Calculated properties

Calculations on the reaction O-H* + HfCl4 → O-HfCl3* + HCl at a full inhibitor layer of butylphosphonic acid (bound by BuPO3H2 + OH* → PC4H10O3* + H2O; 3.4 per nm²), less one molecule per cell, on a-MoO₃ surface (4.1 OH nm⁻²) representing the native oxide of molybdenum (1.46 nm² cell, gas at 10 Pa) with transition-state theory on r²SCAN+rVV10 (remark: not checked against measurements; a structure isn't fully relaxed; from a constrained structure, not a true saddle; one patch of a glass that a learned potential made; the reference layer relaxed to a lower form; with estimated vibrations) yield a log10(net TOF / s⁻¹) at 150 °C, without competing reactions of 4.2, a log10(net TOF / s⁻¹) at 250 °C, without competing reactions of 4.1 and a log10(net TOF / s⁻¹) at 350 °C, without competing reactions of 4.1.